Simulation summary

LaRhH₃ [Pm3̄m] was studied in r2SCAN, where its shear modulus equals 23 GPa and its Young's modulus (Y) equals 64 GPa.
tantalum dioxide [P2₁/c] was studied in r²SCAN+rVV10, where its shear modulus equals 94 GPa and its Young's modulus (Y) equals 252 GPa.
Ag₅Fe₃F₁₄ [R3̄m] was studied in r2SCAN, where its shear modulus equals 23 GPa and its Young's modulus (Y) equals 61 GPa.
Within r2SCAN, Ti₇Mn₈Ga [R3m] is found to have a shear modulus of 31 GPa and a Young's modulus (Y) of 70 GPa.
Within r2SCAN, NaAcAlNbO₆ [R3] is found to have a shear modulus of 100 GPa and a Young's modulus (Y) of 254 GPa.
CrGe₂ [P6₂22] (no spin) was studied in r2SCAN, where its shear modulus equals 112 GPa and its Young's modulus (Y) equals 272 GPa.
LaNiSi [P6̄m2] was studied in r2SCAN, where its shear modulus equals 28 GPa and its Young's modulus (Y) equals 76 GPa.
ZrMnSi [Pnma] was studied in r2SCAN, where its shear modulus equals 99 GPa and its Young's modulus (Y) equals 236 GPa.
RbLu(SO₄)₂ [P2/c] was studied in r2SCAN, where its shear modulus equals 25 GPa and its Young's modulus (Y) equals 61 GPa.
Within r²SCAN+rVV10, SbAsTe2Se [C2/m] is found to have a shear modulus of 19 GPa and a Young's modulus (Y) of 46 GPa.
Within r²SCAN+rVV10, metaboric acid [P3₂] is found to have a shear modulus of 111 GPa and a Young's modulus (Y) of 260 GPa.
Within r2SCAN, Ge₂TcO₆ [P3̄1m] is found to have a shear modulus of 143 GPa and a Young's modulus (Y) of 360 GPa.